At the HISS level, the H_{i}–Cu_{Ga} pair in ZB GaAs (spin-polarized, total moment 1 μB at charge state 0 and 0 μB at charge state -1) shows a mass-weighted lattice relaxation ΔQ between the 0 and -1 charge states of 2.06 amu^½ Å and a maximum atomic displacement between charge states 0 and -1 of 0.08 angstrom. According to r2SCAN, the O_{i}–W_{In} pair in InGaZnO4 (No. 10) (with an ordered cation distribution, In sublattice site surrounded by 6 O at 2.19 Å on average, net spin moment 0 μB when the charge is +3 and 1 μB when it is +2, in a metastable geometry when it is +2) (remark: one charge is never the lowest (negative U)) has a mass-weighted lattice relaxation ΔQ between the +3 and +2 charge states of 4.42 amu^½ Å and a maximum atomic displacement between charge states +3 and +2 of 0.40 angstrom. At the HSE06 level, the As_{Zr} defect in monoclinic ZrO2 (No. 14) (spin-polarized, total moment 1 μB at charge state 0 and 0 μB at charge state -1) (remark: one charge is never the lowest (negative U)) shows a mass-weighted lattice relaxation ΔQ between the 0 and -1 charge states of 2.45 amu^½ Å and a maximum atomic displacement between charge states 0 and -1 of 0.33 angstrom. According to DD-r2SCAN, the H_{i}–F_{O} pair in HfZrO4 (No. 7) (on the O sublattice with 1 Hf and 2 Zr neighbours, average bond length 2.11 Å, total magnetization 1 μB for q = +1 and 0 μB for q = 0, in a metastable structure at q = 0) (remark: one charge is never the lowest (negative U)) has a mass-weighted lattice relaxation ΔQ between the +1 and 0 charge states of 4.76 amu^½ Å and a maximum atomic displacement between charge states +1 and 0 of 0.48 angstrom. At the HISS level, the Co_{Y} defect in cubic Y2O3 (No. 206) (Y site with O coordination number 6 and average bond distance 2.28 Å, supercell moment 3 μB for charge -1, 2 μB for charge -2, metastable atomic arrangement for charge -1) shows a mass-weighted lattice relaxation ΔQ between the -1 and -2 charge states of 6.67 amu^½ Å and a maximum atomic displacement between charge states -1 and -2 of 0.80 angstrom. According to r2SCAN, the S_{Si}–S_{Si} pair in c-Si (spin-polarized, total moment 0 μB at charge state +2 and 1 μB at charge state +1) (remark: depends on the cell's size) has a mass-weighted lattice relaxation ΔQ between the +2 and +1 charge states of 0.52 amu^½ Å and a maximum atomic displacement between charge states +2 and +1 of 0.02 angstrom. According to HSE06, N-vacancy defect near the interface of an amorphous Al2O3 film on amorphous Si3N4 (interface 2, depth 3.1 Å into a-Si3N4, 3 silicon neighbors) (remark: one site in one model; the glass itself may hold the carrier; not converged with the cell's size; this method missed its lab check; includes rebonding) has a 1D configuration coordinate offset ΔQ, charge states +3/+1 of 7.5 amu^½ Å. At the HSE06 level, H_i near the Al2O3/GaAs(001) interface with As termination (3.5 Å into the amorphous Al2O3 from interface 2, the lower As-terminated (001) face of GaAs against Al2O3, bonded to 1 O at charge +1, bonded to 1 Al at charge -1) (remark: one site in one model; one charge is only metastable; this method missed its lab check; includes rebonding) shows a 1D configuration coordinate offset ΔQ, charge states +1/-1 of 12.5 amu^½ Å. According to DD-r2SCAN, vanadium substituting for aluminum in wurtzite AlN (No. 186) (spin-polarized, total moment 1 μB at charge state +1 and 2 μB at charge state 0) has a mass-weighted lattice relaxation ΔQ between the +1 and 0 charge states of 0.90 amu^½ Å and a maximum atomic displacement between charge states +1 and 0 of 0.10 angstrom. At the HISS level, vanadium substituting for silicon in Si2N2O (No. 36) (spin-polarized, total moment 0 μB at charge state +1 and 1 μB at charge state 0) shows a mass-weighted lattice relaxation ΔQ between the +1 and 0 charge states of 1.34 amu^½ Å and a maximum atomic displacement between charge states +1 and 0 of 0.16 angstrom. At the DD-r2SCAN level, the H_{i}–Va_{Hf} pair in monoclinic HfO2 (net magnetization 0 μB (q = +1), 1 μB (q = 0), metastable geometry for q = 0) shows a mass-weighted lattice relaxation ΔQ between the +1 and 0 charge states of 5.33 amu^½ Å and a maximum atomic displacement between charge states +1 and 0 of 0.76 angstrom. According to r2SCAN, a vacancy of Ti in rutile TiO2 (P42/mnm) (net spin 2 μB at charge 0 and 1 μB at charge -1) (remark: one charge is never the lowest (negative U); depends on the cell's size) has a mass-weighted lattice relaxation ΔQ between the 0 and -1 charge states of 6.02 amu^½ Å and a maximum atomic displacement between charge states 0 and -1 of 1.05 angstrom. According to HSE06, interstitial O near the interfaces of Hf0.5Zr0.5O2 on an interfacial SiO2 layer on Si(001) (depth 0.6 Å in Si at interface 1 (top (001) Si face against SiO2), bonded to 2 Si in charge state 0 and to 2 Si in charge state -2) (remark: one site in one model; one charge is only metastable; its rebonding leaves an atom further out short of a bond; the defect moves or rebonds away from this site; not converged with the cell's size; its depth differs with its charge; this method missed its lab check; includes rebonding) has a 1D configuration coordinate offset ΔQ, charge states 0/-1 of 29.8 amu^½ Å. At the HSE06 level, Li on Ga's site next to Zn on Ga's site in wurtzite GaN (P63mc) (net spin 2 μB at charge -1 and 1 μB at charge -2) (remark: the pair isn't bound at some charges) shows a mass-weighted lattice relaxation ΔQ between the -1 and -2 charge states of 1.80 amu^½ Å and a maximum atomic displacement between charge states -1 and -2 of 0.18 angstrom. At the HISS level, the Mg_{Si}–B_{C} pair in 4H-SiC (C(h) and Si(h) sites, total moment 0 μB at q = +3 and 1 μB at q = +2, metastable geometry at q = +2) (remark: it has rearranged away from the named sites; the same atoms are lower as another defect; one charge is never the lowest (negative U)) shows a mass-weighted lattice relaxation ΔQ between the +3 and +2 charge states of 1.35 amu^½ Å and a maximum atomic displacement between charge states +3 and +2 of 0.13 angstrom. According to HSE06, vanadium substituting for tin in rutile SnO2 (No. 136) (spin-polarized, total moment 1 μB at charge state +2 and 0 μB at charge state +1) has a mass-weighted lattice relaxation ΔQ between the +2 and +1 charge states of 3.72 amu^½ Å and a maximum atomic displacement between charge states +2 and +1 of 0.27 angstrom. According to r2SCAN, the Sn_{Si}–Ge_{Si} pair in alpha-quartz SiO2 (spin-polarized, total moment 0 μB at charge state 0 and 1 μB at charge state -1) (remark: the same atoms are lower as another defect) has a mass-weighted lattice relaxation ΔQ between the 0 and -1 charge states of 5.75 amu^½ Å and a maximum atomic displacement between charge states 0 and -1 of 0.63 angstrom. At the HSE06 level, interstitial O near the interface of HfO2 on Si(001) (0.6 Å into the Si from interface 2, the lower (001) face of Si against HfO2, bonded to 2 Si at charge 0, bonded to 1 Hf + 1 Si at charge -2) (remark: one site in one model; a metastable level; includes a wider rearrangement of the stack; its rebonding leaves an atom further out short of a bond; the defect moves or rebonds away from this site; its depth differs with its charge; this method missed its lab check; includes rebonding) shows a 1D configuration coordinate offset ΔQ, charge states -1/-2 of 13.9 amu^½ Å. At the DD-r2SCAN level, the Si_{B} defect in h-BN (spin-polarized, total moment 0 μB at charge state +1 and 1 μB at charge state 0) shows a mass-weighted lattice relaxation ΔQ between the +1 and 0 charge states of 5.76 amu^½ Å and a maximum atomic displacement between charge states +1 and 0 of 0.84 angstrom.